DFT results

Within SevenNet-l3i5 (machine-learned potential), intermetallic RuIr₅ [Cmmm, #65] (+3% biaxial strain in the (001) plane) (remark: without LO-TO splitting) is found to have an ω_max(Γ) of 215 cm^-1. Within HISS, intermetallic InZr₃ [I4/mmm, #139] is found to have a min. optical phonon freq. at Γ (imag. as negative) of 122.2 cm^-1. Within N12, ScSb [P63/mmc] is found to have a computed band-gap energy of 0.0 eV. Within PBEsol+DMFT, stannite-type Cu₂CoGeSe₄ (on the lattice of Cu2CoSnSe4) is found to have a maximum long-time d-shell magnetic moment in the paramagnetic phase of 2.776 μ_B and a maximum equal-time d-shell moment of 2.840 μ_B. Within GFN1-xTB (tight binding), AlB₄N₅ [I4̄, #82] (+4.5% biaxial strain in the (001) plane) is found to have an energy difference ΔE with respect to the unstrained lattice of 45.52 meV per atom and a mean in-plane normal stress in the tension-positive convention of 22.18 GPa. Ca₂LaAlN (calcium lanthanum aluminum nitride) [P4/mmm, #123] (on the lattice of Ca2LaInN) was studied in r2SCAN+SOC, where its mean density of states in a window of roughly ±0.2 eV centred on E_F equals 0.888 states/eV per atom. Sc₂SSe₂ [Immm, #71] (+1.5% biaxial strain in the (001) plane) was studied in HSE, where its computed band-gap energy equals 1.4 eV. MgCd₂HgTe₄ (magnesium cadmium mercury telluride) [Amm2, #38] was studied in r²SCAN, where its directionally averaged hole effective mass (harmonic mean) equals 0.207 m_e. Ga₆As₅N [P31m, #157] was studied in HSE, where its mean atomic volume equals 20 Å³ per atom. In₃BP₄ [P4̄m2, #115] was studied in MS0, where its computed smallest direct gap equals 0.814 eV. Within r2SCAN+D3(BJ), TaSe₂H [R3m, #160] is found to have an E_f of -0.9 eV per atom. CaMg2H6 [P4/mmm] (+2.4% biaxial strain in the (110) plane, other dimensions held) was studied in r2SCAN+D3(BJ)-ATM, where its low-frequency dielectric constant equals 14.